First-principles data

formula; case; functional; remark; alloy formation energy referenced to the corresponding GeI2 and GeBr2 sheets [meV per atom]
GeIBr; two-dimensional crystal; HSE; doubtful: it includes the strain energy of another functional's geometry; 4.806
Ge4I5Br3; two-dimensional crystal; r²SCAN; doubtful: it includes the strain energy of another functional's geometry; 3.741